Calculated properties

[HSE06] O vacancy with added S near the interface of SiO2 on Si3N4, 0.2 Å deep in a-Si3N4, measured from interface 1 (remark: one site in one model): integrated spin density in charge state 0 = 0.00 Bohr magnetons, minimum bond length at the S atom (S–Si bond), charge state 0 = 2.095 Å, IAO partial charge on S (charge state 0) = -0.43 e
[HSE06] Ga vacancy containing 2 extra H near the interface of an amorphous SiO2 film on amorphous InGaZnO4, 2.6 Å deep in a-InGaZnO4, measured from interface 1 (remark: one site in one model): integrated spin density in charge state +1 = 0.00 Bohr magnetons
[HSE06] an O vacancy near the interface of amorphous Al2O3 on amorphous In3GaZn2O8, 3.9 Å into the amorphous In3GaZn2O8 from interface 1, at a site bonded to 1 Ga + 2 In + 1 Zn (remark: one site in one model; a charge may be bound only by the small cell): integrated spin density in charge state +1 = 1 Bohr magnetons, shortest In···In separation across the vacancy, charge state +1 = 2.95 Å, highest Hirshfeld atomic spin density, on In, q = +1 = 0.33 Bohr magnetons
[HSE06] C interstitial inside the layer of free-standing monolayer 2H-MoS2 (remark: the same atoms are lower as another defect; such sites, shapes and spins missed their lab check): total spin moment, charge state 0 = 0.0 Bohr magnetons, d(C–Mo) to the nearest neighbour at q = 0 = 2.01 Å, Bader charge on C (q = 0) = -0.61 e, total spin moment, charge state -1 = 1 Bohr magnetons, d(C–S) to the nearest neighbour at q = -1 = 1.71 Å, Bader charge on C (q = -1) = -0.73 e
[HSE06] Si vacancy near the SiO2/4H-SiC interface, with SiO2 on both polar faces, 3.8 Å deep in 4H-SiC from interface 2, SiO2 on the (000-1) C face, 4-fold C-coordinated site (remark: one site in one model): integrated spin density in charge state -2 = 2 Bohr magnetons, shortest C···C separation across the vacancy, charge state -2 = 3.30 Å, highest Hirshfeld atomic spin density, on C, q = -2 = 0.55 Bohr magnetons
[HSE06] interstitial hydrogen close to the interface of a HfO2/SiO2 bilayer on (001)-oriented Si0.5Ge0.5 biaxially strained to the Si lattice constant, 3.0 Å into the amorphous SiO2 from interface 2, the first interface of SiO2 with HfO2, bonded to 1 O at charge +1, bonded to 1 Si at charge -1 (remark: one site in one model): integrated spin density in charge state -1 = 0.00 Bohr magnetons, minimum bond length at the H atom (H–Si bond), charge state -1 = 1.465 Å, IAO partial charge on H (charge state -1) = -0.18 e
[HSE06] H_ad–Re_Mo complex, free-standing 2H-phase MoSe2 single layer (remark: the same atoms are lower as another defect; such sites, shapes and spins missed their lab check): total spin moment, charge state -1 = 1 Bohr magnetons, d(Re–Se) to the nearest neighbour at q = -1 = 2.47 Å, Bader charge on Re (q = -1) = 0.67 e, d(H–Se) to the nearest neighbour at q = -1 = 1.56 Å, perpendicular height of the H atom above the sheet's outermost atomic plane for q = -1 = 1.21 Å, Bader charge on H (q = -1) = -0.15 e
[HSE06] oxygen vacancy near the HfSiO4/Si(001) interface, 5.7 Å into amorphous HfSiO4 from interface 2, the lower (001) face of Si against HfSiO4, site bonded to 2 Si (remark: one site in one model): integrated spin density in charge state +1 = 1 Bohr magnetons, shortest Si···Si separation across the vacancy, charge state +1 = 3.49 Å, highest Hirshfeld atomic spin density, on Si, q = +1 = 0.59 Bohr magnetons
[HSE06] oxygen vacancy with incorporated nitrogen near the interface between amorphous HfO2 and the amorphous InGaZn4O7 beneath it, 2.7 Å deep in a-InGaZn4O7, measured from interface 1 (remark: one site in one model): integrated spin density in charge state +2 = 1 Bohr magnetons, minimum bond length at the N atom (N–O bond), charge state +2 = 1.358 Å, IAO partial charge on N (charge state +2) = -0.70 e, highest Hirshfeld atomic spin density, on N, q = +2 = 0.65 Bohr magnetons
[HSE06] an O vacancy with added H near the interface of amorphous Al2O3 on amorphous InGaZnO4, 2.0 Å into the amorphous Al2O3 from interface 2 (remark: one site in one model; the passivant doesn't stay bonded at the defect): integrated spin density in charge state +3 = 0.00 Bohr magnetons, minimum bond length at the H atom (H–O bond), charge state +3 = 0.957 Å, IAO partial charge on H (charge state +3) = 0.40 e
[HSE06] regular near-interface Si–Si bond in SiO2/Si(110) model 2, 1.9 Å on the Si side of interface 2, site with 1 O and 3 Si bonded neighbours (remark: one site in one model): integrated spin density in charge state 0 = 0.00 Bohr magnetons, shortest Si···Si separation across the vacancy, charge state 0 = 2.33 Å
[HSE06] an O vacancy with added N near the interface of amorphous Al2O3 on amorphous InGa3Zn2O8, 4.9 Å into the amorphous InGa3Zn2O8 from interface 1 (remark: one site in one model): integrated spin density in charge state +3 = 0.00 Bohr magnetons, minimum bond length at the N atom (N–O bond), charge state +3 = 1.201 Å, IAO partial charge on N (charge state +3) = -0.07 e
[HSE06] substitutional Zr on the W site in freestanding 2H-WS2 monolayer (remark: the spin is unsure; may be a broken-symmetry spin state; such sites, shapes and spins missed their lab check): total spin moment, charge state 0 = 0.0 Bohr magnetons
[HSE06] an As dangling bond (backed by one Al, one Ga and one In) with added OH near the interface of Al2O3 on As-terminated In0.5Ga0.5As(001), 0.8 Å into the In0.5Ga0.5As from interface 2, the lower As-terminated (001) face of In0.5Ga0.5As against Al2O3 (remark: one site in one model; the passivant doesn't stay bonded at the defect; the defect moves or rebonds away from this site): integrated spin density in charge state -2 = 0.00 Bohr magnetons
[HSE06] Si vacancy near the interface of pseudomorphic Si0.75Ge0.25 on Si(001), in Si0.75Ge0.25, 4.8 Å from interface 1, bonded to 4 Si atoms (remark: one site in one model; the defect moves or rebonds away from this site): integrated spin density in charge state +2 = 0.00 Bohr magnetons, shortest Si···Si separation across the vacancy, charge state +2 = 2.34 Å
[HSE06] a Ga vacancy with added H near the interface of amorphous HfO2 on amorphous InGa3Zn2O8, 3.0 Å into the amorphous InGa3Zn2O8 from interface 1 (remark: one site in one model): integrated spin density in charge state -2 = 0.00 Bohr magnetons, minimum bond length at the H atom (H–O bond), charge state -2 = 0.997 Å, IAO partial charge on H (charge state -2) = 0.38 e
[HSE06] oxygen vacancy (V_O) with adjacent lanthanum-for-hafnium substitution (2 La for 2 Hf) near the interface of amorphous In2O3 with amorphous HfO2, 1.0 Å deep in a-HfO2, measured from interface 1 (remark: one site in one model): integrated spin density in charge state +2 = 0.00 Bohr magnetons
[HSE06] free-standing monolayer 2H-MoTe2 with O replacing Te next to a vacancy of Te in the opposite Te plane (remark: such sites, shapes and spins missed their lab check): total spin moment, charge state +2 = 0.0 Bohr magnetons, d(O–Mo) to the nearest neighbour at q = +2 = 1.96 Å, Bader charge on O (q = +2) = -1.21 e, total spin moment, charge state +1 = 1 Bohr magnetons, d(O–Mo) to the nearest neighbour at q = +1 = 1.94 Å, Bader charge on O (q = +1) = -1.20 e
[HSE06] substitutional C on the Te site in freestanding 2H-WTe2 monolayer (remark: such sites, shapes and spins missed their lab check): total spin moment, charge state 0 = 0.0 Bohr magnetons, d(C–W) to the nearest neighbour at q = 0 = 2.03 Å, Bader charge on C (q = 0) = -1.16 e, total spin moment, charge state -1 = 1 Bohr magnetons, d(C–W) to the nearest neighbour at q = -1 = 2.02 Å, Bader charge on C (q = -1) = -1.20 e
[HSE06+D3(BJ)] vacant S site near the amorphous HfO2/monolayer WS2 interface, 1.5 Å from interface 1 on the monolayer WS2 side, 3-fold W-coordinated site (remark: one site in one model): integrated spin density in charge state -1 = 1 Bohr magnetons, shortest W···W separation across the vacancy, charge state -1 = 3.01 Å, highest Hirshfeld atomic spin density, on W, q = -1 = 0.43 Bohr magnetons
[HSE06] near-interface H interstitial in the m-HfO2(001)/a-SiO2 stack, in monoclinic HfO2, 2.3 Å from interface 2, bonded to 1 O in the +1 charge state and to 2 Hf in the -1 charge state (remark: one site in one model): integrated spin density in charge state 0 = 1 Bohr magnetons, minimum bond length at the H atom (H–Hf bond), charge state 0 = 2.14 Å, IAO partial charge on H (charge state 0) = 0.02 e, highest Hirshfeld atomic spin density, on H, q = 0 = 0.37 Bohr magnetons
[HSE06-D3(BJ) on r²SCAN+rVV10 geometries] complex of one O2 molecule with a free-standing hexagonal BN monolayer whose pore (one missing six-atom ring) is lined by 6 H atoms, one per rim atom, at the transition state for permeation (remark: the molecule can also react with the sheet): total magnetization = 2 Bohr magnetons, computed band gap at Γ for a periodic sheet of 72 atoms = 2.21 eV
[HSE06-D3(BJ) on r²SCAN+rVV10 geometries] single Ar atom on a freestanding h-BN monolayer with one N vacancy, the relaxed defect's two sides differ, and one is called the upper, in its physisorption well on the upper side: total magnetization = 1 Bohr magnetons, computed band gap at Γ for a periodic sheet of 71 atoms = 1.86 eV
[HSE06] Si dangling bond (backed by two N and one O) with added NH2 near the interface of Si4O5N2 on Si(001), 1.9 Å deep in a-Si4O5N2, measured from interface 1 (remark: one site in one model): integrated spin density in charge state 0 = 0.00 Bohr magnetons